Computed values

- triclinic La2MgCrO6 (space group P-1, triclinic): r2SCAN+U volume 11.8 Å³/atom